Calculated properties

Crystal & Space group & System & Method & G-modulus [GPa] & Modulus of elasticity [GPa] \\
\hline
rhombohedral CsMnBrCl$_3$ & R3 & - & r2SCAN+U+rVV10 & 11 & 26 \\
tetragonal V$_5$C$_2$N$_3$ & I4/mmm & - & r2SCAN & 190 & 468 \\
Zr2Al2C3 & R-3m & - & r2SCAN & 140 & 338 \\
cubic FeNi$_4$Al$_3$ & Im$\bar{3}$m & - & PBE & 79 & 204 \\
tetragonal TiTaSb & I4/mmm & - & PBE & 36 & 99 \\
orthorhombic Ca$_2$MnCo$_3$Si$_4$ & C222 & - & r2SCAN & 78 & 189 \\
alpha-Pt$_2$Si & - & nonmagnetic calculation & r2SCAN & 75 & 203 \\
UCo2B2 & I4/mmm & - & r2SCAN & 123 & 289 \\
monoclinic HgTi$_2$N$_2$Cl$_4$ & P2$_1$/c & - & r2SCAN+rVV10 & 16 & 41.4 \\
CeB6 & Pm-3m & no spin & r2SCAN & 122 & 298 \\
ThIrGa & P-62m & - & r2SCAN & 49 & 131 \\
triclinic KNi$_2$AlO$_6$ & P1 & - & r2SCAN+rVV10 & 42.2 & 107 \\